{"formula": "m-ZrO2", "case": "Rh-for-Zr substitution, net magnetization 0 μB (q = -1), 1 μB (q = -2)", "xc": "HISS", "remark": "one charge is never the lowest (negative U); the host also self-traps holes; such values missed their lab check", "PL band width W(0 K) for hole capture by the -2 state [eV]": 0.61}
{"formula": "monoclinic InGaZnO4", "sg": "P2/m", "case": "vacancy on the Ga sublattice paired with an interstitial H atom, cation-ordered cell, M = 1 μB at charge -1, M = 0 μB at charge -2", "xc": "DFT (r2SCAN)", "remark": "one charge is never the lowest (negative U); such values missed their lab check", "photoluminescence linewidth at 0 K for recombination of a conduction-band electron with the defect in charge state -1 [eV]": 0.36}
{"formula": "4H-SiC", "sg": "P63mc", "case": "interstitial Ta, net spin 1 μB at charge 0 and 0 μB at charge -1", "xc": "DFT (r2SCAN)", "remark": "such values missed their lab check", "PL band width W(0 K) for hole capture by the -1 state [eV]": 0.38}
{"formula": "wurtzite GaN", "sg": "P63mc", "case": "interstitial W, net spin 1 μB at charge +1 and 0 μB at charge 0", "xc": "hybrid DFT (HSE06)", "remark": "the same atoms are lower as another defect; such values missed their lab check", "PL band width W(0 K) for hole capture by the 0 state [eV]": 0.35}
{"formula": "monoclinic HfO2", "sg": "P21/c", "case": "S on O's site, on the O site with 3 Hf neighbours at a mean 2.08 Å, net spin 1 μB at charge +3 and 0 μB at charge +2", "xc": "HISS", "remark": "it has rearranged away from the named sites; one charge is never the lowest (negative U); such values missed their lab check", "photoluminescence linewidth at 0 K for recombination of a conduction-band electron with the defect in charge state +3 [eV]": 0.44}
{"formula": "zinc-blende SiGe", "sg": "F-43m", "case": "B on Ge's site next to a vacancy of Si, an ordered alloy, net spin 1 μB at charge 0 and 2 μB at charge -1", "xc": "DFT (r2SCAN)", "remark": "the spin is unsure; such values missed their lab check", "photoluminescence linewidth at 0 K for recombination of a conduction-band electron with the defect in charge state 0 [eV]": 0.08, "PL band width W(0 K) for hole capture by the -1 state [eV]": 0.03}
{"formula": "β-Si3N4", "sg": "P6_3/m", "case": "S-for-N substitution, 3-fold Si-coordinated N site, mean distance 1.73 Å, total magnetic moment 1 μB for q = 0 and 0 μB for q = -1", "xc": "HISS", "remark": "one charge is never the lowest (negative U); such values missed their lab check", "PL band width W(0 K) for hole capture by the -1 state [eV]": 0.65}
{"formula": "diamond cubic Si", "sg": "Fd-3m", "case": "interstitial Co, net spin 2 μB at charge +1 and 1 μB at charge 0", "xc": "DD-r2SCAN", "remark": "the spin is unsure; such values missed their lab check", "PL band width W(0 K) for hole capture by the 0 state [eV]": 0.16}